PBEsol gives Ti2FeNiPbSb in R3m a density of 8.64 g/cm³ and a states at Fermi level of 0.94 per eV per atom.
r²SCAN+rVV10 gives monoclinic Si2CO2 in P21 a density of 2.85 g/cm³, an energy above competing phases of 71 meV/atom and a cohesive energy of 6.50 eV/atom.
r²SCAN+U predicts that triclinic CoLiBr2F in P-1 has a density of 3.98 g/cm³ and an energy above competing phases of 102 meV/atom.
r²SCAN+rVV10 predicts that triclinic VCu3S3 in P-1 has a density of 5.08 g/cm³ and a cohesive energy of 4.32 eV/atom.